DFT results

LiZnN (F-43m), (110) surface, 10.3 Å film by DFT-PBEsol → ionization potential 3.7 eV